First-principles data

clean (111) surface of copper, N atom (bonded to 2 C and Hf, and to Cu of the surface; one of 2 alike) of intact adsorbed Hf(NEtMe)4, coverage 0.67 per nm²
functional: r2SCAN on r2SCAN+rVV10 geometries
Bader charge of N (ground state): -1.25 e
Bader charge of N (with the core hole, counting its charge): -1.20 e
adsorbate's gain of Bader electrons with the core hole (which overstates the charge transfer): 0.50

adsorbate-free cubic-phase TaN(100) with structural distortion, surface N atom (bonded to 5 Ta, and to Ti of the adsorbate; 0.6 Å below the adsorbate-free surface's top heavy atom) beside intact adsorbed TiCl4, coverage 0.65 per nm²
functional: r2SCAN on r2SCAN+rVV10 geometries
remark: the thin slab distorts; the surface is metastable, as it has a lower form
Bader charge of N (ground state): -1.82 e
Bader charge of N (with the core hole, counting its charge): -1.50 e

Si2N2O in Cmc21, P on Si's site next to P on Si's site, charge 0
functional: r2SCAN meta-GGA
Bader charge of N (one atom 1.4 Å from the defect's centre): -2.14 e
Bader charge of N (one atom 1.7 Å from the defect's centre): -2.19 e
Bader charge of O (one atom 1.9 Å from the defect's centre): -1.59 e
Bader charge of N (one atom 2.1 Å from the defect's centre): -2.21 e
Bader charge of Si (one atom 2.4 Å from the defect's centre): 3.12 e
Bader charge of Si (one atom 2.7 Å from the defect's centre): 3.13 e

bare (100)-oriented germanium surface with asymmetric dimers in a primitive (2×2) pattern, N atom (bonded to 2 C and Ti; one of 2 alike) of intact adsorbed Ti(NMe2)4, coverage 0.78 per nm²
functional: r2SCAN on r2SCAN+rVV10 geometries
Bader charge of N (ground state): -1.20 e
range of the initial-state N 1s shifts over the like atoms (highest less lowest): 0.11 eV

wurtzite aluminum nitride, substitutional B impurity at the Al site complexed with a substitutional Si impurity at the Al site, charge -1
functional: r2SCAN meta-GGA
Bader charge of N (one atom 1.5 Å from the defect's centre): -2.31 e
Bader charge of N (one atom 2.0 Å from the defect's centre): -2.33 e
Bader charge of N (one atom 2.1 Å from the defect's centre): -2.33 e
Bader charge of Al (one atom 2.5 Å from the defect's centre): 2.39 e
Bader charge of N (mean over 2 atoms 2.5 Å from the defect's centre): -2.39 e
Bader charge of N (one atom 2.9 Å from the defect's centre): -2.33 e

Mo(110), with half a layer of O in threefold hollows (2×1), N atom (in C8H21N2Si; bonded to H, C and Si; donating an H bond to O) of reacted SiH2(NHtBu)2 (split into C8H21N2Si (on O) and H (on Mo)), coverage 0.55 per nm²
functional: r2SCAN on r2SCAN+rVV10 geometries
remark: other products may be lower
Bader charge of N (ground state): -1.55 e
Bader charge of N (with the core hole, counting its charge): -1.38 e
adsorbate's gain of Bader electrons with the core hole (which overstates the charge transfer): 0.32

Si(100)-2×1 surface saturated with H–Si–Si–OH dimers, all oriented the same way within a row, N atom (in a molecule with no bond to the surface; bonded to 3 C; accepting an H bond from O) of intact adsorbed NMe3, coverage 0.85 per nm²
functional: r2SCAN on r2SCAN+rVV10 geometries
remark: the surface is metastable, as it has a lower form
Bader charge of N (ground state): -1.14 e
Bader charge of N (with the core hole, counting its charge): -1.14 e
adsorbate's gain of Bader electrons with the core hole (which overstates the charge transfer): 0.13

hexagonal boron nitride, N-on-B antisite complexed with a N-on-B antisite, at the measured lattice, charge 0, atom: N with 3 B at 1.44 Å, 3.1 Å from the defect
functional: r2SCAN meta-GGA
Bader charge of N (ground state): -2.21 e
change in the Bader charge of N (from the perfect crystal): 0.01 e

wurtzite GaN in P63mc, Tc on Ga's site, charge 0
functional: r2SCAN meta-GGA
Bader charge of N (mean over 3 atoms 2.0 Å from the defect's centre): -1.50 e
Bader charge of N (one atom 2.1 Å from the defect's centre): -1.52 e
Bader charge of N (one atom 3.1 Å from the defect's centre): -1.61 e
Bader charge of Ga (mean over 3 atoms 3.1 Å from the defect's centre): 1.61 e
Bader charge of Ga (mean over 6 atoms 3.2 Å from the defect's centre): 1.60 e
Bader charge of Ga (mean over 3 atoms 3.3 Å from the defect's centre): 1.61 e

bare GaAs(110), N atom (bonded to 2 C and Zr; one of 2 alike) of intact adsorbed ZrCp(NMe2)3, coverage 0.74 per nm²
functional: r2SCAN on r2SCAN+rVV10 geometries
Bader charge of N (ground state): -1.27 e
Bader charge of N (with the core hole, counting its charge): -1.21 e
adsorbate's gain of Bader electrons with the core hole (which overstates the charge transfer): 0.21
range of the initial-state N 1s shifts over the like atoms (highest less lowest): 0.32 eV

Si0.5Ge0.5(100) with all dimers as OH–Si–Ge–H, alternating in orientation along the row, N atom (in C11H24N3Zr; bonded to 2 C and Zr; one of 2 alike) of reacted ZrCp(NMe2)3 (turned into C11H24N3Zr (with H from the slab, on O)), coverage 0.82 per nm²
functional: r2SCAN on r2SCAN+rVV10 geometries
remark: one random arrangement of the alloy; other products may be lower
Bader charge of N (ground state): -1.28 e
Bader charge of N (with the core hole, counting its charge): -1.21 e
adsorbate's gain of Bader electrons with the core hole (which overstates the charge transfer): 0.12

pristine TiN (100) facet, N atom (in C3H8N; bonded to 2 C, and to Ti of the surface) of the adsorbed product of the step Zr(NEtMe)4 → Zr(NEtMe)3* + NEtMe*, coverage 0.86 per nm²
functional: r2SCAN on r2SCAN+rVV10 geometries
remark: the product may have lower forms
Bader charge of N (ground state): -1.24 e

clean (111) surface of aluminum, N atom (bonded to 2 C and Hf; one of 2 alike) of intact adsorbed HfCp(NMe2)3, coverage 0.91 per nm²
functional: r2SCAN on r2SCAN+rVV10 geometries
Bader charge of N (ground state): -1.28 e
range of the initial-state N 1s shifts over the like atoms (highest less lowest): 0.17 eV

hydroxylated (001) face of anatase-phase TiO2 bearing 4.7 terminal OH groups per square nanometer, N atom (in C8H24N4Ta; bonded to 2 C and Ta; one of 4 alike) of the adsorbed product of the step O-H* + Ta(NMe2)5 → O-Ta(NMe2)4* + HNMe2, coverage 0.78 per nm²
functional: r2SCAN on r2SCAN+rVV10 geometries
remark: the real surface's full reconstruction is left out; the product may have lower forms
Bader charge of N (ground state): -1.25 e
Bader charge of N (with the core hole, counting its charge): -1.18 e
adsorbate's gain of Bader electrons with the core hole (which overstates the charge transfer): 0.13
range of the initial-state N 1s shifts over the like atoms (highest less lowest): 0.61 eV

one additional N atom incorporated in an amorphous Mo2C matrix, in one cell, at the highest saddle of the easiest endless path, with nearby atoms Mo 1.95, Mo 1.96, Mo 2.03, Mo 2.17 Å away
functional: r2SCAN meta-GGA
remark: a learned potential made the glass
Bader charge of N: -1.31 e
rough partial volume of N: 10.8 Å³
largest displacement of a host atom (one of C): 0.89 Å

pristine (0001) facet of β-phase Si3N4, N atom (bonded to 2 C and Si, and to Si of the surface; N-C 1.51 to 1.52 Å, N-Si 1.93 Å, N-surface Si 1.86 Å) of intact adsorbed SiH2(NEt2)2, coverage 0.67 per nm²
functional: r2SCAN on r2SCAN+rVV10 geometries
remark: the surface is metastable, as it has a lower form; partly dissociated, with a bond stretched by over 18%; at best metastable, as a reacted form is lower
Bader charge of N (ground state): -1.58 e
Bader charge of N (with the core hole, counting its charge): -1.38 e
adsorbate's gain of Bader electrons with the core hole (which overstates the charge transfer): 0.20